DFT results

V3Mn4Ga [R-3m, #166] / MACE-MPA-0 (machine-learned potential) / formation energy from the elements -0.3 eV/atom